Compound & Symmetry & Functional & Vibrational free energy at 50 K [meV/atom] & Vibrational free energy at 100 K [meV/atom] & Vibrational free energy at 200 K [meV/atom] & Vibrational free energy at 298 K [meV/atom] & Vibrational free energy at 600 K [meV/atom] & Vibrational free energy at 1000 K [meV/atom] \\
\hline
PdTe2O5 & C2/c & r2SCAN+rVV10 & 61 & 58 & 46 & 26 & -73 & -260 \\
Na2PdF4 & P21/c & DFT (r2SCAN) & 46 & 43 & 29 & 6 & -105 & -310 \\
Sr3P2 & Ia-3 & r2SCAN+rVV10 & 27 & 22 & 0.0 & -33 & -177 & -428 \\
Rb2B12H12 & Fm-3 & DFT (r2SCAN) & 181 & 179 & 174 & 166 & 120 & 21 \\